{"formula": "LaP2", "sg": "Cc", "xc": "HSE06 + spin-orbit coupling", "intrinsic electrical conductivity divided by the relaxation time at 600 K [×10¹⁸ per Ω m s]": 0.00018, "intrinsic electrical conductivity divided by the relaxation time at 900 K [×10¹⁸ per Ω m s]": 0.0096}